Ba₂AlAu (Amm2) by mBEEF -> volume per atom 35.6 Å3/atom